Computed values

Bi₂Sn₂Te₅ (space group P3̄m1)
functional: r2SCAN+rVV10
permittivity at 633 nm (ε1): 7.3
permittivity at 633 nm (ε2): 37

Sr₃FeSb₂O₉ (space group C2/m)
functional: HSE06
sizes of the largest moments within atomic spheres (Fe): 3.38 μB